Calculated properties

With r2SCAN on HSE06 geometries, we obtain for a Ca-on-Zr substitution paired with a Cl-on-O substitution in monoclinic zirconium(IV) oxide (No. 14) (charge 0, spin 1/2, on the O site with 3 Zr at a mean 2.09 Å, about C1 symmetry, nucleus: Ca with 6 O at 2.17 to 2.44 Å and 1 Cl at 2.59 Å, part of the defect, 2.31 Å from the atom with the most spin) (remark: this charge is never the stable one; the isotropic part lacks core polarization) a ⁴³Ca Fermi-contact hyperfine constant of 2.64 MHz and an anisotropic ⁴³Ca hyperfine constant b (A∥ = a + 2b) of -0.33 MHz. With DD-PBE0 on HSE06 geometries, we obtain for Ca on Al's site next to Y on Al's site in α-Al2O3 (R-3c) (charge 0, spin 1/2, about C1 symmetry, nucleus: Ca with 6 O at 2.04 to 2.47 Å, part of the defect, 2.47 Å from the atom with the most spin) (remark: the isotropic part lacks core polarization) a ⁴³Ca Fermi-contact hyperfine constant of 4.40 MHz and an anisotropic ⁴³Ca hyperfine constant b (A∥ = a + 2b) of -0.66 MHz. Calculations on a Ca-on-Ga substitution paired with a Ga vacancy in monoclinic gallium sesquioxide (charge -1, spin 1/2, on the Ga site with 4 O at a mean 1.84 Å and the Ga site with 6 O at a mean 2.00 Å, about C1 symmetry, nucleus: Ca with 7 O at 2.16 to 2.83 Å, part of the defect, 2.37 Å from the atom with the most spin) with HSE06 (remark: the isotropic part lacks core polarization) yield a ⁴³Ca Fermi-contact hyperfine constant of 1.35 MHz and an anisotropic ⁴³Ca hyperfine constant b (A∥ = a + 2b) of -0.17 MHz.